Simulation summary

Crystal, Space group, System, Theory, Remark, Formation energy [eV]
Ba3Ir4Ge16, Fmmm, "point defect V_Ge^0 (site 4 of 4), 46-atom supercell, referenced to the pure elements", r2SCAN+D3(BJ), doubtful: it includes the strain energy of another functional's geometry, 1.51